{"formula": "Mn₃Cu₄Si", "sg": "P6̄m2", "xc": "r2SCAN", "density [g/cm³]": 7.37, "energy above competing phases [meV/atom]": 136, "cohesive energy [eV/atom]": 3.77, "states at Fermi level [per eV per atom]": 0.54}
{"formula": "GdOs3B2", "sg": "P6/mmm", "xc": "r2SCAN", "density [g/cm³]": 15.48, "energy above competing phases [meV/atom]": 84, "cohesive energy [eV/atom]": 7.14, "states at Fermi level [per eV per atom]": 0.53}
{"formula": "Cu₂HgBeO₅", "sg": "P4̄m2", "xc": "r2SCAN+rVV10", "density [g/cm³]": 6.82, "energy above competing phases [meV/atom]": 196, "cohesive energy [eV/atom]": 3.97}
{"formula": "Y₃Fe₄Si₆", "sg": "Cmmm", "xc": "r2SCAN", "density [g/cm³]": 5.15, "energy above competing phases [meV/atom]": 17, "cohesive energy [eV/atom]": 5.13, "states at Fermi level [per eV per atom]": 0.31}
{"formula": "Mg3O2Se", "sg": "I4/mmm", "xc": "r2SCAN+rVV10", "density [g/cm³]": 3.70, "energy above competing phases [meV/atom]": 87, "cohesive energy [eV/atom]": 4.73}
{"formula": "NiSb₃O₆", "sg": "P1̄", "xc": "r2SCAN+U+rVV10", "density [g/cm³]": 5.98, "energy above competing phases [meV/atom]": 43}
{"formula": "Sr₄SnO₅", "sg": "P1", "xc": "r2SCAN", "density [g/cm³]": 5.32, "energy above competing phases [meV/atom]": 91, "cohesive energy [eV/atom]": 5.08}
{"formula": "PbMoO3", "sg": "Fd-3m", "xc": "r2SCAN+U", "density [g/cm³]": 8.14, "energy above competing phases [meV/atom]": 57, "states at Fermi level [per eV per atom]": 0.21}